Compound & Symmetry & System & Method & Remark & Result \\
\hline
Fr2TlAlF6 & Fm-3m & - & DFT-PBEsol & without LO-TO splitting & highest-frequency Γ mode without LO–TO splitting 517 cm-1 \\
Au2BrI & - & Zn substituting for Au in a sheet, 25% Zn & DFT-HSE06 & - & theoretical width of the largest electronic gap close to EF 0.712 eV; theoretical E_LUMO − E_HOMO 0.000 eV \\
Ba3Pd4Zn4 & I-43m & - & DFT-r2SCAN & - & average volume per atom 23 Å³ per atom \\
Mo3Co & Pm-3n & Fe_Co, 1 in 8 & MS1 & doubtful: it includes the strain energy of another functional's geometry & substitution energy 0.0 eV \\
CdHg2Se2Te & Cm & S substituting for Te, 1 in 6 & DFT-r2SCAN & - & theoretical E_LUMO − E_HOMO 0.025 eV \\
InAl3As2Sb2 & Cmm2 & Cd substituting for Al (site 1 of 2), 1 in 12 & DFT-HSE06 & - & theoretical width of the largest electronic gap close to EF 0.999 eV; theoretical E_LUMO − E_HOMO 0.000 eV \\
ScZr3N & Pm-3m & - & DFT-PBEsol & - & density of states within about 0.4 eV of the Fermi energy 0.899 states/eV per atom \\
YbIr & - & thin (110)-oriented layer, about 12 Å thick & DFT-r2SCAN & - & density of states within about 0.2 eV of the Fermi energy 3.736 states/eV per atom \\
ScMnSi(100) surface & P4/nmm & 5.6 Å film & DFT-PBEsol & - & surface formation energy 2.1 J m⁻² \\
ordered Hf0.5Ti0.5Te2 & Imma & In_Hf, 1 in 4 & vdW-DF3-opt2 & doubtful: it includes the strain energy of another functional's geometry & substitution energy 2.2 eV \\
Cu3Ga & Pm-3m & - & mBEEF & - & density of states within about 0.4 eV of the Fermi energy 0.285 states/eV per atom \\
Co2PtNi & P4/mmm & - & MVS & - & density of states within about 0.4 eV of the Fermi energy 0.943 states/eV per atom; electron spin polarization in an energy window around EF -76.64 %; largest atomic spin magnetic moment 2.032 μB \\
Sr3TaGa2O9 & P-3m1 & Si_Ga, 1 in 4 & DFT-r2SCAN & - & lattice constant a 5.489 angstrom; unit-cell parameter c 6.779 angstrom; average distance from the impurity site to the 6 nearest atoms 1.820 angstrom; relative change in volume per atom -3.242 % \\
Pb3SnS4 & P21/m & neutral Sn vacancy, 32-atom cell & DFT-HSE06 & - & theoretical width of the largest electronic gap close to EF 0.726 eV; theoretical E_LUMO − E_HOMO 0.726 eV \\
TlInTiF6(010) surface & Cm & 6.0 Å film & DFT-HSE06 & - & theoretical Eg 4.1 eV \\
VMo(110) surface & Fd-3m & 17.2 Å film & DFT-PBEsol & - & density of states within about 0.2 eV of the Fermi energy 0.917 states/eV per atom \\
La3IrPd2Sn3 & P-62m & (10-10) surface, 6.5 Å film & r2SCAN+SOC & - & WF 2.6 eV \\
TiMo3S7Se & Pm & V_S^{0} (site 4 of 7), 24-atom cell & TM & - & density of states within about 0.4 eV of the Fermi energy 0.189 states/eV per atom \\
ScZr2Al & P4/mmm & Mn_Zr, 1 in 16 & DFT-r2SCAN & doubtful & net spin magnetic moment per cell 2.342 μB \\
NpOs2Si2(100) surface & I4/mmm & 6.2 Å film & DFT-HSE06 & doubtful: it includes the strain energy of another functional's geometry & surface formation energy 2.6 J m⁻² \\
LuWO4Cl & P-1 & Lu_i^{0}, 28-atom cell, from the pure elements & DFT-PBEsol & - & formation enthalpy -1.1 eV \\
MnFe3Co2(010) surface & Cmmm & 6.0 Å film & DFT-PBEsol & - & WF 5.0 eV \\
Pt2Ni2GeSi & P4mm & V_Si^{0}, 24-atom cell, from the pure elements & TM & doubtful: it includes the strain energy of another functional's geometry & formation enthalpy 3.5 eV \\
Ti6Rh7Al16 & Fm-3m & Ge_Al (9-fold site), 1 in 16 & DFT-HSE06 & - & density of states within about 0.4 eV of the Fermi energy 0.336 states/eV per atom \\
Tl2HgSe2 & P2_1/c & Se_Hg^{0}, 30-atom cell & DFT-PBEsol & - & theoretical E_LUMO − E_HOMO 0.000 eV \\
Ta2NiAl3(10-10) surface & P6_3/mmc & 13.2 Å film & DFT (LDA) & - & density of states within about 0.2 eV of the Fermi energy 0.576 states/eV per atom \\
Ba3SnCl2 & - & thin (010)-oriented layer, about 10 Å thick (on the ordered crystal's own axes), with Pb for the outermost Ba & v2-sregTM & - & WF 4.2 eV \\
Rh2Pd13(001) surface & P-1 & 7.6 Å film & DFT-PBEsol & - & WF 4.9 eV \\
Cs2SnBr3ClI2 & Fmm2 & - & rSCAN & doubtful: it includes the strain energy of another functional's geometry & ΔEf -1.4 eV atom⁻¹ \\
ordered Mg0.75Zn0.25O & P-43m & V_Zn^{0}, 32-atom cell & DFT-PBEsol & - & theoretical width of the largest electronic gap close to EF 2.680 eV; theoretical E_LUMO − E_HOMO 0.000 eV \\
alpha′-Ag3In & Pm-3m & (311) surface, 7.5 Å film & DFT-r2SCAN & - & average nearest-neighbor distance 2.823 angstrom; vertical distance between the film's topmost and bottommost nuclei 6.196 angstrom; minimum interatomic distance 2.792 angstrom \\
Sc5Ag4In & P4/mmm & V_Sc^{0} (site 3 of 3), 40-atom cell, from the pure elements & DFT-r2SCAN & - & formation enthalpy 1.6 eV \\